Formula  System  Functional  Remark  Result
α-cristobalite SiO2(101) surface with 4.9 single silanol groups/nm²  reaction O-SiH(NMe2)2* + NH3 → O-Si(NH2)(NMe2)2* + H2 (co-reactant's ligand exchange; following O-H* + SiH(NMe2)3 → O-SiH(NMe2)2* + HNMe2; the grafted Si is bonded to one O of the surface), 1.63 nm² supercell  rev-vdW-DF2//r2SCAN+rVV10  not checked against measurements  initial-state adsorption energy ΔE_ads (negative if energetically favourable) -0.62 eV; energy of the separated products relative to the separated reactants -0.57 eV; net energy change from isolated reactants to isolated products at the most favorable site examined -0.68 eV; pre-desorption reaction energy E_rxn (vs. separated reactants) -0.08 eV
Si(100)(2×1) with two Br atoms per dimer (one on each Si)  etch step (*Si)2SiBr2 + HF(g) → (*Si)SiBr2F + *SiH (HF breaking the Si-Si back bond; once the site has reacted with 1 Br2), 1.18 nm² surface cell  HSE06-D3(BJ)//r2SCAN+rVV10  not checked against measurements; includes the strain of a crowded layer; one ligand starts as a bridge to another atom  binding energy of the reactant to the surface (negative if bound) -0.18 eV; reaction energy from separated reactants to product -0.53 eV; net energy change from non-interacting reactants to product at the preferred site among those tested -1.41 eV